DFT results

Q: What does r2SCAN+rVV10 give for Y2IrTe (R3m)?
A: The unscreened Drude plasma energy is 3.27 eV, the minimum unscreened plasma energy over polarizations is 3.08 eV, the lowest bulk plasmon energy is 0.71 eV, the interband transition threshold is 0.75 eV, the extent of the optically clear region above the plasmon energy is 0.04 eV and the solar absorptance α_s (opaque) is 59 %.

Q: What does r2SCAN give for Ta5Mo2 (C2/m)?
A: The unscreened Drude plasma energy is 6.13 eV, the minimum unscreened plasma energy over polarizations is 4.82 eV, the plasmonic quality factor −ε_1/ε_2 at 633 nm is 0.02, the solar absorptance α_s (opaque) is 36 %, the visible light transmittance of a 10 nm film is 22 % and the avg. Im ε_inter for λ from 800 to 2500 nm is 39.